PET-OMat-S (machine-learned potential) predicts that TaCdAg (P4/nmm) (remark: doubtful: the cell is unstable against strain in DFT) has a C11 of 208.1 GPa, a C12 of 51.73 GPa, a C13 of 86.69 GPa, a C33 of 123.5 GPa and a C44 of 6.89 GPa.
SevenNet-l3i5 (machine-learned potential) predicts that La2Ru3Co (R-3m) has a C11 of 142.2 GPa, a C12 of 142.9 GPa, a C13 of 105.8 GPa, a C33 of 127.3 GPa and a C44 of 9.96 GPa.
GAM predicts that NaIn3P2Te2 (P-4m2) (remark: doubtful: the cell is unstable against strain in DFT) has a C11 of 67.26 GPa, a C12 of 9.04 GPa, a C13 of 22.20 GPa, a C33 of 51.23 GPa and a C44 of 0.20 GPa.
SevenNet-l3i5 (machine-learned potential) predicts that ScPt2Si2 (I4/mmm) (remark: doubtful: the cell is unstable against strain in DFT) has a C11 of 125.7 GPa, a C12 of 145.0 GPa, a C13 of 141.1 GPa, a C33 of 245.5 GPa and a C44 of 19.54 GPa.